DFT results

With DFT (r2SCAN), we obtain for Ni2CuZn5 (I4/mmm) a resistivity from phonons at 300 K (in the basal plane) of 6.989 μΩ cm, a resistivity from phonons at 300 K (along c) of 6.258 μΩ cm, an electron-phonon coupling constant λ of 0.284 and an electrons' mean free path at 300 K of 12.49 nm.
With DFT (PBEsol), we obtain for TaGe2 (I4/mmm) a resistivity from phonons at 300 K (in the basal plane) of 8.977 μΩ cm, a resistivity from phonons at 300 K (along c) of 13.14 μΩ cm, an electron-phonon coupling constant λ of 0.265 and an electrons' mean free path at 300 K of 14.17 nm. When TaGe2 (P6222) is measured, the resistivity is 70.5 μΩ cm (298 K).
Calculations on V5RuSi2 (P-4m2) with DFT (r2SCAN) yield a resistivity from phonons at 300 K (in the basal plane) of 56.48 μΩ cm, a resistivity from phonons at 300 K (along c) of 40.76 μΩ cm, an electron-phonon coupling constant λ of 0.416 and an electrons' mean free path at 300 K of 3.521 nm.
Calculations on hexagonal CuInSn (P63mc, No. 186) (on the lattice of AuInSn) with DFT (r2SCAN) yield a resistivity from phonons at 300 K (in the basal plane) of 30.24 μΩ cm, a resistivity from phonons at 300 K (along c) of 40.68 μΩ cm, an electron-phonon coupling constant λ of 1.315 and an electrons' mean free path at 300 K of 3.502 nm.
Calculations on tetragonal SiYZn (I41md, No. 109) with DFT (r2SCAN) yield a resistivity from phonons at 300 K (in the basal plane) of 27.08 μΩ cm, a resistivity from phonons at 300 K (along c) of 25.07 μΩ cm, an electron-phonon coupling constant λ of 0.383 and an electrons' mean free path at 300 K of 6.766 nm.
With DFT (r2SCAN), we obtain for Y3O (P6322) a resistivity from phonons at 300 K (in the basal plane) of 175.4 μΩ cm, a resistivity from phonons at 300 K (along c) of 52.23 μΩ cm, an electron-phonon coupling constant λ of 0.672 and an electrons' mean free path at 300 K of 1.685 nm.
Calculations on BaGa4Si3 (P4/mmm) (on the lattice of BaGa4Al3) with DFT (r2SCAN) yield a resistivity from phonons at 300 K (in the basal plane) of 27.26 μΩ cm, a resistivity from phonons at 300 K (along c) of 68.55 μΩ cm, an electron-phonon coupling constant λ of 0.942 and an electrons' mean free path at 300 K of 4.729 nm.
Calculations on rhombohedral BaInPt2 (R-3m, No. 166) with DFT (r2SCAN) yield a resistivity from phonons at 300 K (in the basal plane) of 12.63 μΩ cm, a resistivity from phonons at 300 K (along c) of 109.4 μΩ cm, an electron-phonon coupling constant λ of 0.347 and an electrons' mean free path at 300 K of 9.701 nm.
Calculations on tetragonal Ge2MgPtSr (I-4m2, No. 119) with DFT (r2SCAN) yield a resistivity from phonons at 300 K (in the basal plane) of 17.79 μΩ cm, a resistivity from phonons at 300 K (along c) of 24.11 μΩ cm, an electron-phonon coupling constant λ of 0.286 and an electrons' mean free path at 300 K of 10.67 nm.
With DFT (PBEsol), we obtain for hexagonal molybdenum monoarsenide (P-6m2, No. 187) a resistivity from phonons at 300 K (in the basal plane) of 15.00 μΩ cm, a resistivity from phonons at 300 K (along c) of 11.15 μΩ cm, an electron-phonon coupling constant λ of 0.263 and an electrons' mean free path at 300 K of 9.433 nm.
With DFT (r2SCAN), we obtain for tetragonal Al5PdY (P4/mmm, No. 123) (on the lattice of YNiAl5) a resistivity from phonons at 300 K (in the basal plane) of 7.616 μΩ cm, a resistivity from phonons at 300 K (along c) of 17.96 μΩ cm, an electron-phonon coupling constant λ of 0.243 and an electrons' mean free path at 300 K of 18.10 nm.
Calculations on tetragonal Al7La2Mg (P-4m2, No. 115) with DFT (r2SCAN) yield a resistivity from phonons at 300 K (in the basal plane) of 43.23 μΩ cm, a resistivity from phonons at 300 K (along c) of 31.84 μΩ cm, an electron-phonon coupling constant λ of 0.527 and an electrons' mean free path at 300 K of 4.529 nm.